Computed values

Calculations on a C atom (bonded to H and 2 O, and to Ru of the surface) of intact adsorbed HCOOH on bare RuAl(110) (coverage 1.00 per nm²) with r2SCAN ΔSCF on r2SCAN+rVV10 geometries (remark: its lab check passed, but had no case like this; at best metastable, as a reacted form is lower) yield a C 1s core-level binding energy relative to EF (calibrated against one experimental peak) of 286.59 eV.

With PBEsol ΔSCF on r2SCAN+rVV10 geometries, we obtain for a surface C atom (bonded to 3 H, and to F of the adsorbate; 0.9 Å below the adsorbate-free surface's top heavy atom) beside reacted F2 (split into F (on Si) and CH3F (with CH3 from the slab, with no bond to the surface)) on α-cristobalite SiO2(101) with 2.4 OSiMe3 and 2.4 OH per nm² (coverage 0.61 per nm²) (remark: its lab check passed, but had no case like this; one of several forms of this termination; other products may be lower) a C 1s core ionization energy (relative to the vacuum level of the surface with no adsorbate, calibrated using one experimental peak) of 291.99 eV.